{"compound": "iridium", "space_group": "Fm-3m", "system": "V on Ir's site at the coherent twin boundary on (111)", "method": "DFT-r2SCAN", "vanadium Bader net charge at the nearest site to the fault plane [e]": 1.38, "nearest-neighbor distance of V on the site nearest the fault plane [Å]": 2.676, "Bader charge of V far from the fault [e]": 1.39, "V nearest-neighbour distance far from the fault plane [Å]": 2.682, "defect relaxation volume away from the fault, in the bulk-like region [Å³]": -1.4}
{"compound": "V adatom on free-standing bicrystalline graphene with a pentagon-heptagon tilt boundary, θ = 21.8°", "system": "in its adsorbed configuration", "method": "r²SCAN+rVV10", "QB(V) [e]": 1.12, "Hirshfeld magnetic moment of V [μB]": 2.93, "total magnetisation [μB]": 3, "shortest V–C interatomic distance [Å]": 2.21}
{"compound": "one V atom on a perfect GaSe monolayer without a substrate", "system": "in its adsorbed configuration", "method": "r²SCAN+rVV10", "QB(V) [e]": 0.61, "Hirshfeld magnetic moment of V [μB]": 3.83, "total magnetisation [μB]": 5, "shortest V–Se interatomic distance [Å]": 2.60, "shortest V–Ga interatomic distance [Å]": 2.81}
{"compound": "Cu", "space_group": "Fm-3m", "system": "V on Cu's site at the top of the slip by 1/2[1-10] on (110)", "method": "DFT-r2SCAN", "vanadium Bader net charge at the nearest site to the fault plane [e]": 1.01, "nearest-neighbor distance of V on the site nearest the fault plane [Å]": 2.384, "Bader charge of V far from the fault [e]": 1.02, "V nearest-neighbour distance far from the fault plane [Å]": 2.556, "defect relaxation volume away from the fault, in the bulk-like region [Å³]": 3.8}
{"compound": "single V atom on freestanding InSe monolayer with one Se vacancy in the top Se layer", "system": "adatom site after deposition from below", "method": "r²SCAN+rVV10", "QB(V) [e]": 1.02, "Hirshfeld magnetic moment of V [μB]": 2.73, "total magnetisation [μB]": 3, "shortest V–Se interatomic distance [Å]": 2.44, "shortest V–In interatomic distance [Å]": 2.67}
{"compound": "tungsten", "space_group": "Im-3m", "system": "V on W's site at the top of the slip by 1/2[1-11] on (110)", "method": "DFT-r2SCAN", "vanadium Bader net charge at the nearest site to the fault plane [e]": 0.82, "nearest-neighbor distance of V on the site nearest the fault plane [Å]": 2.709, "Bader charge of V far from the fault [e]": 0.86, "V nearest-neighbour distance far from the fault plane [Å]": 2.724, "defect relaxation volume away from the fault, in the bulk-like region [Å³]": -2.5}
{"compound": "V adatom on a free-standing 1T-ZrS2 monolayer containing a single top-layer S vacancy", "system": "adsorbed from above", "method": "r²SCAN+rVV10", "QB(V) [e]": 0.72, "shortest V–S interatomic distance [Å]": 2.35, "shortest V–Zr interatomic distance [Å]": 3.08}
{"compound": "single V atom on freestanding pristine monolayer WSe2 in the 1H phase", "system": "in its adsorbed configuration", "method": "r²SCAN+rVV10", "QB(V) [e]": 0.84, "Hirshfeld magnetic moment of V [μB]": 3.41, "total magnetisation [μB]": 5, "shortest V–Se interatomic distance [Å]": 2.43, "shortest V–W interatomic distance [Å]": 3.00}